DFT results

* yttrium scandium zirconium oxide (Y2ScZrO) (P4/mmm): DFT-r2SCAN nearest neighbours (Zr–O) 2.23 Å, nearest neighbours (Y–O) 2.46 Å, nearest neighbours (Y–Sc) 3.32 Å
* RbGeNbS5 (P-1): r2SCAN+rVV10 nearest neighbours (Ge–S) 2.19 Å, nearest neighbours (Nb–S) 2.28 Å, nearest neighbours (Rb–S) 3.39 Å
* CrSb2 (C2/c): DFT-r2SCAN nearest neighbours (Cr–Sb) 2.75 Å
* rubidium cadmium fluoride (Rb3Cd4F12) (Im-3m): DFT-r2SCAN nearest neighbours (Cd–F) 2.18 Å, nearest neighbours (Rb–F) 2.96 Å
* Ni-Au compound NiAu2 (I4/mmm): DFT-r2SCAN nearest neighbours (Ni–Au) 2.65 Å
* Mg2Cu2Au3 (Cmmm): DFT-r2SCAN nearest neighbours (Cu–Cu) 2.37 Å, nearest neighbours (Cu–Au) 2.66 Å, nearest neighbours (Mg–Cu) 2.67 Å, nearest neighbours (Mg–Au) 2.88 Å
* Sr-Mg-Au compound Sr2Mg3Au6 (R-3c): DFT-r2SCAN nearest neighbours (Mg–Au) 2.68 Å, nearest neighbours (Sr–Au) 3.30 Å
* FrBe2(BO3)F2 (R32): DFT-r2SCAN nearest neighbours (B–O) 1.37 Å, nearest neighbours (Be–F) 1.53 Å, nearest neighbours (Fr–F) 3.03 Å
* NaSi2P3 (C2): DFT-r2SCAN nearest neighbours (Si–P) 2.22 Å, nearest neighbours (Na–P) 2.94 Å
* LaGaSe2 (Cm): r2SCAN+rVV10 nearest neighbours (Ga–Se) 2.47 Å, nearest neighbours (La–Se) 3.09 Å
* Pd2PtZn6 (C2/c): DFT-r2SCAN nearest neighbours (Pd–Zn) 2.60 Å, nearest neighbours (Pt–Zn) 2.60 Å
* Sc4ZrNi5 (P4/mmm): DFT-r2SCAN nearest neighbours (Zr–Ni) 2.71 Å, nearest neighbours (Sc–Ni) 2.72 Å